InGaZnO$_{4}$ with an amorphous structure, Zn atom (bonded to 4 O at 1.94 to 1.99 Å), non-defective cell, melt-quench realization 6 by r2SCAN with semicore states (remark: such values missed their lab check; a learned potential made the glass) -> quadrupole coupling C_Q of ⁶⁷Zn -14.4 MHz